Calculated properties

Crystal	Symmetry	Case	Functional	Remark	Result
A15 V3Pt	Pm-3n	+1.5% uniaxial strain along [110]	MEAM (force field)	-	energy relative to the unstrained cell 1.288 meV/atom; uniaxial stress, positive in tension 1.986 GPa
LaTeF	P6̄m2, hexagonal	-	r²SCAN	without LO-TO splitting	highest zone-center phonon 252 cm-1